{"formula": "polar Pca2₁ ZrO₂ containing In on 6.25% of cation sites together with compensating O-site vacancies on 1.56% of O sites", "case": "(001) film at +2% biaxial strain, one quasi-random Zr30In2O63 cell, single domain, axis 1 the long one and 3 along the polarization as counted from fluorite", "xc": "PBEsol", "remark": "not checked against measurements", "d33,eff of a clamped film along the film normal [pm/V]": -5.71}
{"formula": "polar Pca2₁ ZrO₂ containing Sr on 3.12% of cation sites together with compensating O-site vacancies on 1.56% of O sites", "case": "(001) film at +3% biaxial strain, one quasi-random Zr31SrO63 cell, single domain, axis 1 the long one and 3 along the polarization as counted from fluorite", "xc": "LDA", "remark": "not checked against measurements", "d33,eff of a clamped film along the film normal [pm/V]": -8.32}
{"formula": "La-doped wurtzite AlN with La on 8.33% of cation sites", "case": "(0001) film at 0% biaxial strain, one quasi-random Al44La4N48 cell, single domain", "xc": "PBEsol", "remark": "the same calculation in r2SCAN+rVV10 missed its lab check", "d33,eff of a clamped film along the film normal [pm/V]": 5.19}
{"formula": "AlN (wurtzite), O content 6.25% of anion sites, compensating cation vacancies 2.08% of cation sites", "case": "(0001) film at -3% biaxial strain, Al47N45O3 cell, single domain", "xc": "LDA", "remark": "the same calculation in r2SCAN+rVV10 missed its lab check", "d33,eff of a clamped film along the film normal [pm/V]": 2.52}
{"formula": "wurtzite Al0.67Sc0.33N with B on 16.7% of the cation sites", "case": "(0001) film at -2% biaxial strain, one quasi-random Al24Sc16B8N48 cell, single domain", "xc": "r²SCAN", "remark": "the same calculation in r2SCAN+rVV10 missed its lab check", "d33,eff of a clamped film along the film normal [pm/V]": 6.56}
{"formula": "wurtzite AlN with Ca on 16.7% of the cation sites and Hf on 16.7% of the cation sites", "case": "(0001) film at +3% biaxial strain, one quasi-random Al32Ca8Hf8N48 cell, single domain", "xc": "r²SCAN", "remark": "the same calculation in r2SCAN+rVV10 missed its lab check", "d33,eff of a clamped film along the film normal [pm/V]": 13.88}
{"formula": "polar orthorhombic (Pca21) ZrO2 with Mg on 3.12% of the cation sites and compensating vacancies on 1.56% of the O sites", "case": "(111) film at +3% biaxial strain, one quasi-random Zr31MgO63 cell, single domain, axis 1 the long one and 3 along the polarization as counted from fluorite", "xc": "r²SCAN", "remark": "not checked against measurements; the polar phase is strongly distorted", "d33,eff of a clamped film along the film normal [pm/V]": 9.14}
{"formula": "polar Pca2₁ HfO₂ containing Mg on 3.12% of cation sites together with compensating O-site vacancies on 1.56% of O sites", "case": "(001) film at +3% biaxial strain, one quasi-random Hf31MgO63 cell, single domain, axis 1 the long one and 3 along the polarization as counted from fluorite", "xc": "LDA", "remark": "not checked against measurements", "d33,eff of a clamped film along the film normal [pm/V]": -6.66}
{"formula": "Be-doped wurtzite ZnO with Be on 8.33% of cation sites", "case": "(0001) film at -3% biaxial strain, one quasi-random Zn44Be4O48 cell, single domain", "xc": "LDA", "remark": "the same calculation in r2SCAN+rVV10 missed its lab check", "d33,eff of a clamped film along the film normal [pm/V]": 3.06}
{"formula": "ZrO₂ (Pca2₁) doped with Ti at 6.25% of the cation sublattice", "case": "(111) film at -2% biaxial strain, one quasi-random Zr30Ti2O64 cell, single domain, axis 1 the long one and 3 along the polarization as counted from fluorite", "xc": "r²SCAN", "remark": "not checked against measurements", "d33,eff of a clamped film along the film normal [pm/V]": -3.44}
{"formula": "Mg-doped wurtzite ZnO with Mg on 50% of cation sites", "case": "(0001) film at -3% biaxial strain, one quasi-random Zn24Mg24O48 cell, single domain", "xc": "r²SCAN", "remark": "the same calculation in r2SCAN+rVV10 missed its lab check", "d33,eff of a clamped film along the film normal [pm/V]": 4.11}
{"formula": "polar Pca2₁ ZrO₂ containing Sb on 18.8% of cation sites together with compensating O-site vacancies on 4.69% of O sites", "case": "stress-free, one quasi-random Zr26Sb6O61 cell, single domain, axis 1 the long one and 3 along the polarization as counted from fluorite", "xc": "HSE06", "remark": "not checked against measurements", "effective d33,f of a film clamped by its substrate, along c [pm/V]": -6.54}
{"formula": "Sc-doped wurtzite AlN with Sc on 41.7% of cation sites", "case": "(0001) film at +2% biaxial strain, one quasi-random Al28Sc20N48 cell, single domain", "xc": "LDA", "remark": "not checked against measurements; functionals disagree widely", "d33,eff of a clamped film along the film normal [pm/V]": 55.58}
{"formula": "wurtzite AlN with Ca on 16.7% of the cation sites and Si on 16.7% of the cation sites", "case": "(0001) film at +2% biaxial strain, one quasi-random Al32Ca8Si8N48 cell, single domain", "xc": "r²SCAN", "remark": "the same calculation in r2SCAN+rVV10 missed its lab check", "d33,eff of a clamped film along the film normal [pm/V]": 5.22}
{"formula": "Gd-doped wurtzite GaN with Gd on 33.3% of cation sites", "case": "(0001) film at +1% biaxial strain, one quasi-random Ga32Gd16N48 cell, single domain", "xc": "r²SCAN", "remark": "the same calculation in r2SCAN+rVV10 missed its lab check", "d33,eff of a clamped film along the film normal [pm/V]": 8.04}
{"formula": "B-doped wurtzite Al₀.₇₅Sc₀.₂₅N with B on 8.33% of cation sites", "case": "(0001) film at -2% biaxial strain, one quasi-random Al32Sc12B4N48 cell, single domain", "xc": "PBEsol", "remark": "the same calculation in r2SCAN+rVV10 missed its lab check", "d33,eff of a clamped film along the film normal [pm/V]": 6.79}
{"formula": "ZrO₂ (Pca2₁) doped with Ti at 12.5% of the cation sublattice", "case": "(111) film at -2% biaxial strain, one quasi-random Zr28Ti4O64 cell, single domain, axis 1 the long one and 3 along the polarization as counted from fluorite", "xc": "r²SCAN", "remark": "not checked against measurements", "d33,eff of a clamped film along the film normal [pm/V]": -5.62}
{"formula": "Ca-doped wurtzite ZnS with Ca on 16.7% of cation sites", "case": "stress-free, one quasi-random Zn40Ca8S48 cell, single domain", "xc": "r2SCAN+rVV10", "remark": "not checked against measurements; functionals disagree widely", "effective d33,f of a film clamped by its substrate, along c [pm/V]": 10.34}
{"formula": "wurtzite AlN with 16.7% Mg and 8.33% Ta on the cation sublattice", "case": "(0001) film at +1% biaxial strain, one quasi-random Al36Mg8Ta4N48 cell, single domain", "xc": "PBEsol", "remark": "the same calculation in r2SCAN+rVV10 missed its lab check", "d33,eff of a clamped film along the film normal [pm/V]": 9.46}
{"formula": "wurtzite GaN with La on 16.7% of the cation sites", "case": "(0001) film at +1% biaxial strain, one quasi-random Ga40La8N48 cell, single domain", "xc": "PBEsol", "remark": "the same calculation in r2SCAN+rVV10 missed its lab check", "d33,eff of a clamped film along the film normal [pm/V]": 4.27}
{"formula": "Gd-doped wurtzite GaN with Gd on 16.7% of cation sites", "case": "(0001) film at -3% biaxial strain, one quasi-random Ga40Gd8N48 cell, single domain", "xc": "PBEsol", "remark": "the same calculation in r2SCAN+rVV10 missed its lab check", "d33,eff of a clamped film along the film normal [pm/V]": 1.59}
{"formula": "wurtzite GaN with Sc on 50% of the cation sites", "case": "(0001) film at -1% biaxial strain, one quasi-random Ga24Sc24N48 cell, single domain", "xc": "r²SCAN", "remark": "the same calculation in r2SCAN+rVV10 missed its lab check", "d33,eff of a clamped film along the film normal [pm/V]": 11.20}
{"formula": "wurtzite AlN with Mg on 8.33% of the cation sites and Hf on 8.33% of the cation sites", "case": "(0001) film at +1% biaxial strain, one quasi-random Al40Mg4Hf4N48 cell, single domain", "xc": "LDA", "remark": "the same calculation in r2SCAN+rVV10 missed its lab check", "d33,eff of a clamped film along the film normal [pm/V]": 9.04}
{"formula": "polar Pca2₁ HfO₂ containing Er on 6.25% of cation sites together with compensating O-site vacancies on 1.56% of O sites", "case": "(001) film at 0% biaxial strain, one quasi-random Hf30Er2O63 cell, single domain, axis 1 the long one and 3 along the polarization as counted from fluorite", "xc": "r2SCAN+rVV10", "remark": "not checked against measurements", "d33,eff of a clamped film along the film normal [pm/V]": -3.38}
{"formula": "polar orthorhombic (Pca21) ZrO2 with Mg on 6.25% of the cation sites and compensating vacancies on 3.12% of the O sites", "case": "(111) film at 0% biaxial strain, one quasi-random Zr30Mg2O62 cell, single domain, axis 1 the long one and 3 along the polarization as counted from fluorite", "xc": "r²SCAN", "remark": "not checked against measurements", "d33,eff of a clamped film along the film normal [pm/V]": 1.42}
{"formula": "wurtzite GaN with B on 16.7% of the cation sites", "case": "(0001) film at -2% biaxial strain, one quasi-random Ga40B8N48 cell, single domain", "xc": "r2SCAN+rVV10", "remark": "this method missed its lab check", "d33,eff of a clamped film along the film normal [pm/V]": -0.29}
{"formula": "wurtzite GaN with Lu on 8.33% of the cation sites", "case": "(0001) film at -2% biaxial strain, one quasi-random Ga44Lu4N48 cell, single domain", "xc": "r2SCAN+rVV10", "remark": "this method missed its lab check", "d33,eff of a clamped film along the film normal [pm/V]": 1.75}
{"formula": "polar o-ZrO₂ co-doped with cation-site Al (12.5%) and anion-site F (6.25%)", "case": "stress-free, one quasi-random Zr28Al4O60F4 cell, single domain, axis 1 the long one and 3 along the polarization as counted from fluorite", "xc": "r²SCAN", "remark": "not checked against measurements; the polar phase is strongly distorted; a more distorted form of the stress-free polar phase is lower", "effective d33,f of a film clamped by its substrate, along c [pm/V]": -5.86}
{"formula": "polar Pca2₁ Hf₀.₅Zr₀.₅O₂ containing Ga on 12.5% of cation sites together with compensating O-site vacancies on 3.12% of O sites", "case": "(001) film at -2% biaxial strain, one quasi-random Hf14Zr14Ga4O62 cell, single domain, axis 1 the long one and 3 along the polarization as counted from fluorite", "xc": "r²SCAN", "remark": "not checked against measurements", "d33,eff of a clamped film along the film normal [pm/V]": -2.27}
{"formula": "polar Pca2₁ Hf₀.₅Zr₀.₅O₂ containing Mg on 6.25% of cation sites together with compensating O-site vacancies on 3.12% of O sites", "case": "(001) film at 0% biaxial strain, one quasi-random Hf15Zr15Mg2O62 cell, single domain, axis 1 the long one and 3 along the polarization as counted from fluorite", "xc": "LDA", "remark": "not checked against measurements", "d33,eff of a clamped film along the film normal [pm/V]": -1.87}
{"formula": "polar Pca2₁ orthorhombic Hf₀.₅Zr₀.₅O₂", "case": "(101) film at -2% biaxial strain, one quasi-random Hf16Zr16O64 cell, single domain, axis 1 the long one and 3 along the polarization as counted from fluorite", "xc": "r²SCAN", "remark": "not checked against measurements", "d33,eff of a clamped film along the film normal [pm/V]": -6.26}
{"formula": "polar o-HfO₂ co-doped with cation-site Al (12.5%) and anion-site F (6.25%)", "case": "stress-free, one quasi-random Hf28Al4O60F4 cell, single domain, axis 1 the long one and 3 along the polarization as counted from fluorite", "xc": "r2SCAN+rVV10", "remark": "not checked against measurements; a more distorted form of the stress-free polar phase is lower", "effective d33,f of a film clamped by its substrate, along c [pm/V]": -4.30}